PBEsol run on H-passivated Si(100)-2×1 surface made up of H–Si–Si–H dimers, band of the rock of CH3 bonded to Si (mixed with the antisymmetric Si-C stretch of CH3 bonded to Si; the 2nd highest in wavenumber of 3 such; 2 modes per cell) at the reacting site after the step Si-H* + SiMe3Cl → Si-SiMe3* + HCl, simulation cell of 1.2 nm² (remark: not checked against measurements; the product may have lower forms) finished: IR intensity per cell with the field normal to the surface = 0.1 km/mol
PBEsol run on α-cristobalite SiO2(101) with a single-silanol density of 4.9 nm⁻², band of the antisymmetric Hf-O stretch of OH bonded to Hf (one mode per cell) at the reacting site before the step Hf-O-H* + SiH3(NiPr2) → Hf-O-SiH3* + HNiPr2 (earlier: HfCl4 binds at O-H and loses Cl as HCl, then H2O replaces the grafted group's Cl with OH, releasing HCl (three times)), simulation cell of 1.6 nm² (remark: not checked against measurements; less sure, as it couples to atoms that were held) finished: IR intensity per cell with the field normal to the surface = 1.3 km/mol